DFT results

Task: estimate the RPBE//r2SCAN+rVV10 result for the etch step (*O)SiCl3 + HCl(g) + H2O(g) → *OH + H2O(g) + SiCl4(g) (HCl breaking the last Si-O back bond, with H2O as the proton's relay; once the site has reacted with 2 HCl) on OH-terminated amorphous SiO2 (4.1 OH nm⁻²) (at the Si atom initially bonded to one O (1.61 Å) and three Cl (2.01, 2.03, 2.04 Å), 1.61 Å bond cleaved, 1.45 nm² surface cell) (remark: r2SCAN+rVV10 missed its lab check on barriers; one patch of a glass that a learned potential made; one site of one small amorphous model; the surface is metastable, as it has a lower form).
Answer: barrier height relative to the separated reactants 1.28 eV and transition-state energy relative to the adsorbed products 1.16 eV